Computed values

Calculations on the reaction Si2Cl6 → SiCl3* + SiCl3* (dissociative adsorption; SiCl3 = trichlorosilyl) on bare AlN(10-10) surface (A = 0.93 nm² per surface cell) with r²SCAN+rVV10 yield a d_Si-N (new bond, final state) of 1.69 Å and a d_Si-Al (new bond, final state) of 2.69 Å.

With r²SCAN+rVV10, we obtain for the reaction N-H* + SiBr4 → N-SiBr3* + HBr (first ligand exchange) on β-phase Si3N4(0001) at coverages of 6.0 NH2 nm⁻² and 6.0 NH nm⁻² (in-plane supercell area of 1.50 nm²) a d_Si–N (newly formed bond, final state) of 1.66 Å.